Simulation summary

| formula | symmetry | case | method | remark | result |
|---|---|---|---|---|---|
| NaNbO3 | R3c | (11-20) surface, 10.8 Å film | DFT (LDA) | - | average nearest-neighbor distance 1.954 Å; z_max − z_min of the slab's atomic positions 10.08 Å; shortest interatomic distance 1.781 Å |
| Cu3AlIn2O6 | C2/m | (010) surface, slab thickness = 14.2 Å | DFT-PBEsol | - | average nearest-neighbor distance 1.885 Å; z_max − z_min of the slab's atomic positions 12.45 Å; shortest interatomic distance 1.810 Å |
| PtPdSe4 | P21/c | (001) surface, slab thickness = 8.9 Å | DFT-PBEsol | - | average nearest-neighbor distance 2.383 Å; z_max − z_min of the slab's atomic positions 7.755 Å; shortest interatomic distance 2.353 Å |
| NbSSe | P3m1 | two-dimensional (2D) nanosheet, 4 monolayers | PBE+D3(BJ) | - | average nearest-neighbor distance 2.512 Å; thickness between the outermost atoms 21.02 Å; mean interlayer distance 5.923 Å |
| Sc2InAlN4 | R-3m | (11-20) surface, slab thickness = 7.9 Å | DFT-PBEsol | - | average nearest-neighbor distance 2.078 Å; z_max − z_min of the slab's atomic positions 6.668 Å; shortest interatomic distance 1.923 Å |
| CaMnBi2 | P4/nmm | (100) surface, slab thickness = 9.0 Å | DFT-PBEsol | not the ground state | average nearest-neighbor distance 2.837 Å; z_max − z_min of the slab's atomic positions 7.118 Å; shortest interatomic distance 2.585 Å |
| ordered SnS1.5Se0.5 | Pmc21 | two-dimensional (2D) nanosheet, 1 monolayer | PBE+D3(BJ) | - | average nearest-neighbor distance 2.606 Å; thickness between the outermost atoms 3.118 Å; unit-cell parameter a 3.705 Å; b-axis length 6.408 Å |
| Ga2AlB2P5 | R3m | (11-20) surface, slab thickness = 3.6 Å | DFT-PBE | - | average nearest-neighbor distance 2.081 Å; z_max − z_min of the slab's atomic positions 2.713 Å; shortest interatomic distance 1.845 Å |
| PdNiGeSi | Pmc21 | (010) surface, slab thickness = 12.1 Å | DFT-PBE | - | average nearest-neighbor distance 2.374 Å; z_max − z_min of the slab's atomic positions 10.79 Å; shortest interatomic distance 2.341 Å |
| TiW2 | C2/m | (100) surface, 7.8 Å film | DFT-PBE | - | average nearest-neighbor distance 2.650 Å; z_max − z_min of the slab's atomic positions 6.536 Å; shortest interatomic distance 2.510 Å |
| CsK4 | C2/m | (010) surface, 14.7 Å film | DFT (LDA) | - | average nearest-neighbor distance 4.374 Å; z_max − z_min of the slab's atomic positions 11.98 Å; shortest interatomic distance 4.317 Å |
| rock-salt AgCl | Fm-3m | (001) surface, 14.0 Å film | DFT-PBE | - | average nearest-neighbor distance 2.781 Å; z_max − z_min of the slab's atomic positions 11.35 Å; shortest interatomic distance 2.748 Å |
| rock-salt SrS | Fm-3m | (001) surface, 11.8 Å film | DFT (LDA) | - | average nearest-neighbor distance 2.925 Å; z_max − z_min of the slab's atomic positions 8.865 Å; shortest interatomic distance 2.904 Å |
| OsPtO4 | Cmmm | (010) surface, slab thickness = 12.9 Å | DFT-PBE | - | average nearest-neighbor distance 1.981 Å; z_max − z_min of the slab's atomic positions 12.23 Å; shortest interatomic distance 1.939 Å |
| Nb (niobium metal) | Im-3m | (110) surface, slab thickness = 7.0 Å | DFT-PBE | - | average nearest-neighbor distance 2.813 Å; z_max − z_min of the slab's atomic positions 4.550 Å; shortest interatomic distance 2.813 Å |
| Mo3InSe3 | P63/m | (0001) surface, 11.2 Å film | DFT-PBEsol | - | average nearest-neighbor distance 2.644 Å; z_max − z_min of the slab's atomic positions 9.027 Å; shortest interatomic distance 2.463 Å |
| bcc Fe | Im-3m | (001) surface, 4.2 Å film | DFT-PBE | - | average nearest-neighbor distance 2.442 Å; z_max − z_min of the slab's atomic positions 2.795 Å; shortest interatomic distance 2.442 Å |
| Bi2Sb4TeSe8 | - | two-dimensional (2D) nanosheet | DFT-r2SCAN | - | average nearest-neighbor distance 2.835 Å; thickness between the outermost atoms 7.105 Å; unit-cell parameter a 4.104 Å; b-axis length 21.35 Å; average bond length from Te to its 3 closest atoms 3.109 Å; average bond length from Se to its 3 closest atoms 2.871 Å |
| ordered Ga0.25Al0.75 | P21/m | (100) surface, slab thickness = 6.6 Å | DFT-PBE | - | average nearest-neighbor distance 2.835 Å; z_max − z_min of the slab's atomic positions 5.820 Å; shortest interatomic distance 2.818 Å |
| Hf2Pt2Se3S5 | - | two-dimensional (2D) nanosheet | DFT-PBEsol | - | average nearest-neighbor distance 2.477 Å; thickness between the outermost atoms 3.159 Å; unit-cell parameter a 3.625 Å; b-axis length 12.02 Å; average bond length from Se to its 3 closest atoms 2.545 Å; average bond length from S to its 3 closest atoms 2.485 Å |
| orthorhombic lead(II) chloride | - | (010) surface, slab thickness = 6.7 Å | DFT-PBEsol | - | average nearest-neighbor distance 2.796 Å; z_max − z_min of the slab's atomic positions 7.001 Å; shortest interatomic distance 2.681 Å |
| In4Te2SeS | Cm | two-dimensional (2D) nanosheet, 2 monolayers | PBE+D3(BJ) | - | average nearest-neighbor distance 2.703 Å; thickness between the outermost atoms 13.96 Å; mean interlayer distance 8.438 Å |
| 2H-tin(IV) sulfide | - | two-dimensional (2D) nanosheet, 4 monolayers | PBE+D3(BJ) | - | average nearest-neighbor distance 2.580 Å; thickness between the outermost atoms 20.42 Å; mean interlayer distance 5.821 Å |
| HfVO4 | I41md | (110) surface, slab thickness = 9.5 Å | DFT-PBE | - | average nearest-neighbor distance 1.887 Å; z_max − z_min of the slab's atomic positions 9.042 Å; shortest interatomic distance 1.730 Å |
| Ce2ZrO6 | P-3m1 | (10-10) surface, 6.5 Å film | DFT-PBEsol | - | average nearest-neighbor distance 2.107 Å; z_max − z_min of the slab's atomic positions 5.447 Å; shortest interatomic distance 2.013 Å |
| CuZnS2 | P3m1 | (11-20) surface, 7.5 Å film | DFT-PBE | - | average nearest-neighbor distance 2.236 Å; z_max − z_min of the slab's atomic positions 6.149 Å; shortest interatomic distance 2.156 Å |
| Bi4SSeTe4 | C2/m | sheet, 1 layer | PBE+D3(BJ) | - | average nearest-neighbor distance 3.028 Å; thickness between the outermost atoms 7.258 Å; unit-cell parameter a 4.247 Å; b-axis length 7.357 Å |
| trigonal Te | P3121 | (10-11) surface, 12.8 Å film | DFT-PBEsol | - | average nearest-neighbor distance 2.885 Å; z_max − z_min of the slab's atomic positions 9.560 Å; shortest interatomic distance 2.815 Å |
| BiNbO4 | P2/c | (010) surface, 17.2 Å film | DFT-PBE | - | average nearest-neighbor distance 1.987 Å; z_max − z_min of the slab's atomic positions 16.09 Å; shortest interatomic distance 1.817 Å |
| InGaPAs | R3m | (11-20) surface, slab thickness = 8.3 Å | DFT-PBE | - | average nearest-neighbor distance 2.461 Å; z_max − z_min of the slab's atomic positions 7.176 Å; shortest interatomic distance 2.382 Å |
| Pb3Br4Cl2 | - | two-dimensional (2D) nanosheet | DFT-PBE | - | average nearest-neighbor distance 2.995 Å; thickness between the outermost atoms 3.379 Å; unit-cell parameter a 7.698 Å; b-axis length 13.33 Å; average bond length from Br to its 3 closest atoms 3.078 Å; average bond length from Cl to its 3 closest atoms 2.938 Å |
| rock-salt PbSe | Fm-3m | (110) surface, 6.6 Å film | DFT-PBE | - | average nearest-neighbor distance 3.020 Å; z_max − z_min of the slab's atomic positions 4.197 Å; shortest interatomic distance 3.002 Å |